Computed values

vdW-DF3-opt1 gives tetragonal Sc5ZrIn4 (P4/mmm) a density of states within about 0.2 eV of the Fermi level of 0.835 states/eV per atom. DFT (LDA) gives the (110) surface of BaPdIn (P213) (10.1 Å film) a density of states within about 0.2 eV of the Fermi level of 0.665 states/eV per atom. HSE12s predicts that a (110)-oriented tetragonal PdAuSn surface (I4mm) (t_film = 12.5 Å) has a density of states within about 0.2 eV of the Fermi level of 0.245 states/eV per atom. DFT-r2SCAN gives a (311)-oriented Ir surface (t_film = 3.5 Å) a density of states within about 0.2 eV of the Fermi level of 1.496 states/eV per atom.